First-principles data

Crystal  Symmetry  Functional  Result
Ni₉Mg₂La  R-3m, #166  r2SCAN meta-GGA  La local moment -0.06 μB
KAg7Br12  Im-3  r2SCAN+rVV10  Br local moment 0.05 μB
HgCu₂Tl₃F₉  P-3m1, #164  r2SCAN meta-GGA  Cu local moment 0.76 μB
CuBiCsF₆  P1, #1  r2SCAN+U  Cu local moment 0.79 μB
VSc₂CaO₆  P1, #1  r2SCAN+U  V local moment 0.78 μB
RbNa2PuF6  R3  r2SCAN meta-GGA  Pu local moment 4.36 μB
PuAc₃Cs₃O₈  R-3m, #166  r2SCAN+U  Pu local moment 3.59 μB
InY₂  Pnma, #62  r2SCAN meta-GGA  In local moment -0.03 μB